Simulation summary

compound	space group	case	method	remark	result
BaYCu2Ge2	No. 164	Ca substituting for Ba, 1 in 4	r2SCAN	-	near-Fermi-level density of states (DOS, window half-width ≈ 0.4 eV) 0.445 states/eV per atom
Ag6Cu5Al	Amm2	neutral O interstitial, 36-atom cell	BEEF-vdW	-	near-Fermi-level density of states (DOS, window half-width ≈ 0.4 eV) 0.280 states/eV per atom
TaSn2S4Se2	No. 1	neutral Se vacancy defect (next to 1 Sn and 2 Ta), 36-atom cell	rVV10	-	near-Fermi-level density of states (DOS, window half-width ≈ 0.4 eV) 0.326 states/eV per atom
FeAl3Si2	No. 60	-	vdW-DF-C09	-	near-Fermi-level density of states (DOS, window half-width ≈ 0.4 eV) 0.257 states/eV per atom
delafossite PtCoO2	-	-	mBEEF	-	near-Fermi-level density of states (DOS, window half-width ≈ 0.4 eV) 0.187 states/eV per atom
Zr2VCN2	P3m1	-	PBEsol	-	near-Fermi-level density of states (DOS, window half-width ≈ 0.4 eV) 0.422 states/eV per atom
TaRuP	No. 62	neutral Ta vacancy defect, 24-atom cell	HSE06	-	near-Fermi-level density of states (DOS, window half-width ≈ 0.4 eV) 0.344 states/eV per atom
La2AuCu4Si3	No. 21	Al substituting for Si (5-fold site), 1 in 9	r2SCAN	-	near-Fermi-level density of states (DOS, window half-width ≈ 0.4 eV) 0.417 states/eV per atom
Mn2ZnAl	No. 123	-	LDA	-	near-Fermi-level density of states (DOS, window half-width ≈ 0.4 eV) 0.749 states/eV per atom; spin polarisation near the Fermi level -26.05 %; max. atomic spin moment m_s 2.539 μB
famatinite (Cu3SbS4)	-	P substituting for Sb, 1 in 4	SCAN+rVV10	-	near-Fermi-level density of states (DOS, window half-width ≈ 0.4 eV) 0.204 states/eV per atom
ScRh2NiB	No. 123	Ru substituting for Rh, 1 in 12	mBEEF	-	near-Fermi-level density of states (DOS, window half-width ≈ 0.4 eV) 0.404 states/eV per atom
ScPt9Sn2	P4/mmm	-	optB88-vdW	-	near-Fermi-level density of states (DOS, window half-width ≈ 0.4 eV) 0.479 states/eV per atom
ScInSe2	No. 160	-	PBEsol	-	near-Fermi-level density of states (DOS, window half-width ≈ 0.4 eV) 0.143 states/eV per atom
Ca4In3	No. 148	neutral Ca vacancy defect (next to 2 Ca and 6 In), 28-atom cell	r2SCAN	-	near-Fermi-level density of states (DOS, window half-width ≈ 0.4 eV) 0.510 states/eV per atom
Zr2Ti2CrN5	R3m	neutral Zr vacancy (site 1 of 2), 40-atom cell	PBEsol	-	near-Fermi-level density of states (DOS, window half-width ≈ 0.4 eV) 0.335 states/eV per atom; spin polarisation near the Fermi level -5.56 %; total magnetic moment per cell 7.852 μB; max. atomic spin moment m_s 1.939 μB
TaW3Mo2	No. 123	-	HSE06	-	near-Fermi-level density of states (DOS, window half-width ≈ 0.4 eV) 0.357 states/eV per atom
MgLaSi2	No. 141	Gd substituting for La, 1 in 8	r2SCAN	-	near-Fermi-level density of states (DOS, window half-width ≈ 0.4 eV) 0.241 states/eV per atom; spin polarisation near the Fermi level -0.93 %; total magnetic moment per cell 7.061 μB; max. atomic spin moment m_s 7.137 μB
ZrNbTe4	No. 164	vanadium substituting for Nb, 1 in 4	BEEF-vdW	-	near-Fermi-level density of states (DOS, window half-width ≈ 0.4 eV) 0.518 states/eV per atom; spin polarisation near the Fermi level 10.26 %; total magnetic moment per cell 2.671 μB; max. atomic spin moment m_s 1.906 μB
YPt2Al3	P-3m1	Zn substituting for Al, 1 in 27	TM	-	near-Fermi-level density of states (DOS, window half-width ≈ 0.4 eV) 0.388 states/eV per atom
Ta2W3Mo3	Pmm2	neutral O interstitial, 32-atom cell	PBEsol	-	near-Fermi-level density of states (DOS, window half-width ≈ 0.4 eV) 0.489 states/eV per atom
Fe2CoNi	No. 187	-	PBEsol	-	near-Fermi-level density of states (DOS, window half-width ≈ 0.4 eV) 1.551 states/eV per atom; spin polarisation near the Fermi level 3.15 %; max. atomic spin moment m_s 2.001 μB
TiPt2SSe5	No. 156	-	HSE06+D3(BJ)	-	near-Fermi-level density of states (DOS, window half-width ≈ 0.4 eV) 0.122 states/eV per atom
PtPd3Te8	No. 12	P substituting for Te (site 2 of 3), 1 in 24	r2SCAN	-	near-Fermi-level density of states (DOS, window half-width ≈ 0.4 eV) 0.417 states/eV per atom
Y2PdAg	No. 225	Au substituting for Ag, 1 in 8	HSE12	-	near-Fermi-level density of states (DOS, window half-width ≈ 0.4 eV) 0.526 states/eV per atom
Ti10AuSb5	No. 5	neutral Sb vacancy defect (next to 10 Ti), 32-atom cell	HSE12s	-	near-Fermi-level density of states (DOS, window half-width ≈ 0.4 eV) 0.601 states/eV per atom
CaZnSi	No. 194	Ni substituting for Zn, 1 in 8	PBEsol	-	near-Fermi-level density of states (DOS, window half-width ≈ 0.4 eV) 0.376 states/eV per atom
NiCo2Te4	No. 141	neutral Ni on the Co site, 28-atom cell	LDA	-	near-Fermi-level density of states (DOS, window half-width ≈ 0.4 eV) 0.474 states/eV per atom
LiNi2Si	No. 225	Ge substituting for Si, 1 in 8	r2SCAN	-	near-Fermi-level density of states (DOS, window half-width ≈ 0.4 eV) 0.543 states/eV per atom
TaRu5Al4	No. 2	-	PBEsol	-	near-Fermi-level density of states (DOS, window half-width ≈ 0.4 eV) 0.620 states/eV per atom
La2Cu2P3	No. 2	Sb substituting for P (8-fold site), 1 in 12	SOGGA11	-	near-Fermi-level density of states (DOS, window half-width ≈ 0.4 eV) 0.169 states/eV per atom
WAlO4	No. 65	-	LDA	-	near-Fermi-level density of states (DOS, window half-width ≈ 0.4 eV) 0.198 states/eV per atom
CaCu2O3	Pmmn	Cr substituting for Ca, 1 in 8	PBEsol	doubtful: the cells may be in different spin or electronic states, so their differences needn't come from the stated change	near-Fermi-level density of states (DOS, window half-width ≈ 0.4 eV) 0.334 states/eV per atom